Compound, Symmetry, Functional, Remark, Formation enthalpy [eV atom⁻¹], experimental value
Cd5S3Se2, R-3m, AM05, doubtful: it includes the strain energy of another functional's geometry, -0.45, -
TiPt2S3Se3, P3m1, rVV10, -, -0.67, -
Au2SnS2Se, Cmc21, r²SCAN+rVV10, -, -0.23, -
Ca2Pt2Ga, Immm, BEEF-vdW, -, -0.93, -
GeGa2O4, Ama2, WC, doubtful: it includes the strain energy of another functional's geometry, -1.55, -
Mg2Cd2ZnSe5, Imm2, PET-MAD-S 1.6 (machine-learned potential), -, -1.06, -
InAl6P4Sb3, Cm, r²SCAN, -, -0.45, -
MgGa2SiN4, I-42m, LDA, doubtful: it includes the strain energy of another functional's geometry, -1.07, -
Rb2Ca2H4ClF, I4/mmm, GGA-PBEsol, -, -1.22, -
AgPdH3, P63/mmc, RPA@r²SCAN, doubtful: it includes the strain energy of another functional's geometry, 0.28, -
Pt6AuSb, Fm-3m, PET-OMat-S (machine-learned potential), -, -0.10, -
TaNbCN, P-3m1, HSE, -, -0.64, -
MoAgGa2, P4/mmm, LDA, -, -0.02, -
PdCuSn2, Fm-3m, r²SCAN, -, 0.02, -
WRh3, P63/mmc, PET-OMat-S (machine-learned potential), -, -0.30, -
Ir3Si, I4/mcm, MS-PBEl, doubtful: it includes the strain energy of another functional's geometry, -0.36, formation enthalpy = -36.7 kcal/mol (298 K)
Ni5Sn, C2/m, GGA-PBEsol, -, -0.10, -
Zr4S2Se5Te, P3m1, PET-OMAD-S (machine-learned potential), doubtful: it includes the strain energy of another functional's geometry, -1.34, -
B3AlP3As, Amm2, r²SCAN, -, -0.16, -
Cs4Hg2PAs, P-6m2, r²SCAN+SOC, -, -0.25, -
Ba4Mg2Sb3As, Cm, WC, -, -1.07, -
HfV2O4, Imma, HSE, -, -2.93, -
AlB4Sb5, R3m, LAK, doubtful: it includes the strain energy of another functional's geometry, 0.36, -
V2CuC, R-3m, GGA-PBEsol, -, -0.28, -